Simulation summary

CsRbPdCl6 (F-43m, cubic) by DFT-HSE06 => calculated band gap 2.44 eV
Na3AsS4 (P-421c), (001) surface, 14.4 Å film by PET-OMat-S+D3(BJ) (machine-learned potential) => surface formation energy 0.46 J/m²
CuAlSSe (Cm, monoclinic), -2.25% biaxial strain in the (11-20) plane, indexed on the ordered cell by DFT-PBE => calculated electronic gap between occupied and empty levels 0.058 eV
Sr2HfSnO6 (I4/m, tetragonal), (1 0 0) surface plane, thickness t = 8.5 Å by DFT (LDA) => CBM depth below vacuum 3.71 eV
W2S3Te (P3m1, trigonal), As_S center (site 3 of 3), site fraction 1/12 by PET-MAD-S 1.6+D3(BJ) (machine-learned potential) => energy of substitution 1.55 eV
Ti2PtNiGe2 (R3m) by DFT-PBEsol => mean atomic volume 15.9 Å3/atom
alpha-LiAlO2 (R-3m), P substituting for O, under -0.75% of biaxial strain in the (0001) plane ({111} on the underlying cubic axes), 1 in 14 by PBEsol+D3(BJ) (remark: doubtful: it includes the strain energy of another functional's geometry) => energy of substitution 10.21 eV
cesium, (110) thin film, thickness of about 8 Å, with substitution of the outermost Cs by Ba by PBE+SOC => density of electronic states g(E) within roughly 0.2 eV on either side of the Fermi level 1.045 states/eV per atom